Calculated properties

CsKNaP (P-3m1); PBEsol (remark: doubtful: it relaxed to a cell whose proportions differ from the given one's by over 8%); electron effective mass: 0.15 m0
beta-HgS (F-43m), +3% biaxial strain in the (001) plane, other dimensions held; PET-OMAD-S+D3(BJ) (machine-learned potential); E_strained − E_unstrained: 16.85 meV atom⁻¹; average in-plane stress (σ_xx + σ_yy)/2 (tensile > 0): 3.407 GPa
GaAlTe3 (Cc), -2% biaxial strain in the (100) plane; r2SCAN (remark: without LO-TO splitting); highest optical phonon frequency at Γ: 345 1/cm
Nb2RuNi (P4/mmm); HSE06; average volume per atom: 15 Å³ per atom
ZrHfCN (Pmma); r2SCAN; formation energy from the elements: -1.4 eV/atom
Pt2AgAu5 (I4/mmm); PET-OMAD-S (machine-learned potential); bulk modulus B_0: 179 GPa
Hf2SnGeO8 (Cmmm); rSCAN; formation energy from the elements: -2.9 eV/atom
Mo3V2Ta (Cmmm); PBEsol; softest optical mode frequency at q = 0 (negative if unstable): 137.8 1/cm; electron-phonon coupling parameter: 0.295; electron MFP at 300 K: 12.51 nm
Al2WNbTi2 (I4mm); r²SCAN-L; theoretical band-gap energy: 0.0 eV
InZnPS (R3m); PET-OMAD-S (machine-learned potential); softest optical mode frequency at q = 0 (negative if unstable): 57.55 1/cm
Pb2CsFrF6 (Fm-3m); B3LYP; softest optical mode frequency at q = 0 (negative if unstable): -54.64 1/cm
CaCuPN (P4/nmm); PBEsol; average volume per atom: 14 Å³ per atom
GaScAg2SSe3 (P1); HISS; transverse wave speed c_T in a polycrystalline solid: 1.715 km s⁻¹; θ_D from elastic constants: 196.2 K
AlGaN2 (Pmc2_1), -1% biaxial strain in the (001) plane; WC; theoretical band-gap energy: 3.1 eV
TaNi5 (Cmmm); HISS; density of electronic states g(E) within roughly 0.2 eV on either side of the Fermi level: 0.369 states/eV per atom
SnCd5S4Se2 (P-3m1), on the lattice of Pb5SnS4Se2; HSE06; theoretical band-gap energy: 0.5 eV